DFT results

We ran HSE06 on Sr2CP2ClBr in Cm and found that its average first-shell bond length around the P site is 1.635 Å.
We ran r²SCAN on InAl2NP2 in Cm and found that its average first-shell bond length around the P site is 2.670 Å.
When Ga2AlB3N2P4 in Cm is calculated with GGA-PBEsol, the average first-shell bond length around the P site is 2.082 Å.